DFT (r2SCAN) run on PdIr4Sc5 in P4/mmm, No. 123, (110) facet, slab thickness = 6.7 Å finished: mean distance to the closest neighbouring atom = 2.729 Å, slab thickness d between the centres of the outermost atoms = 4.688 Å, separation of the closest pair of atoms = 2.655 Å
DFT (r2SCAN) run on NbWPd2Si2 in P21/m, (010) surface, 5.5 Å film finished: mean distance to the closest neighbouring atom = 2.437 Å, slab thickness d between the centres of the outermost atoms = 4.074 Å, separation of the closest pair of atoms = 2.336 Å